1. Ir(110) on a SrIn2O4(001) substrate: r2SCAN+rVV10 shortest distance across the interface 1.97 Å, interface dipole 1.23 eV
2. substitutional Se on the As site at the In0.25Ga0.75As/GaAs(001) interface, 0.78·10¹⁴ at./cm²: r²SCAN ΔE_seg (GaAs bulk → interface) -0.14 eV, ΔE_seg (In0.25Ga0.75As bulk → interface) 0.06 eV
3. Li in contact with GaN(10-10): r²SCAN specific interfacial energy -0.13 J m-2
4. As2Se3(010) on a ZnIn2Te4(100) substrate: r2SCAN+rVV10 separation work 0.16 J m-2, shortest distance across the interface 3.42 Å, interface dipole 0.05 eV
5. TaV2 in contact with H-terminated diamond(100): r²SCAN specific interfacial energy 3.03 J m-2
6. PbS(111) on a Ca2AsI(0001) substrate: r2SCAN+rVV10 separation work 0.24 J m-2, shortest distance across the interface 3.75 Å, interface dipole -0.72 eV
7. MgS0.8125Se0.0625Te0.125–Ga0.75Al0.25As heterointerface, pseudomorphic on GaAs(110): HSE06 + spin-orbit coupling barrier height for holes going from MgS0.8125Se0.0625Te0.125 to Ga0.75Al0.25As -1.542 eV, computed bandgap of MgS0.8125Se0.0625Te0.125 3.414 eV, computed bandgap of Ga0.75Al0.25As 1.624 eV
8. CuPd(110)–baddeleyite-structured HfO2(−111) interface: r2SCAN+rVV10 (remark: this method failed a lab check: a work of adhesion's change between two substrates) ideal work of separation (W_sep) 1.28 J m-2, adhesion work (no more than twice the surface energy of the metal) 1.28 J m-2, θc 110 °
9. crystalline Mo3HfC4 gate electrode on ZrO2, with 7 interfacial O atoms per nm²: r²SCAN (remark: a learned potential made the glass; this method failed its lab check) effective work function 4.135 eV
10. R-3c Ga2O3(0001) on monolayer MoSe2: r2SCAN+rVV10 (remark: an idealized interface; this method failed its lab check) inverse areal capacitance of the interface with ions held fixed 6.6 m²/F, excess equivalent oxide thickness Δteq at fixed ionic positions 2.3 Å
11. Na(110)–Ni2Si(210) interface: r2SCAN+rVV10 ideal work of separation (W_sep) 1.50 J m-2, adhesion work (no more than twice the surface energy of the metal) 0.53 J m-2, θc 0 °, interfacial separation 2.15 Å
12. P63/mmc Re(10-10) on Pm-3m SrMnO3(111): r2SCAN+rVV10 shortest distance across the interface 2.00 Å, interface dipole 0.79 eV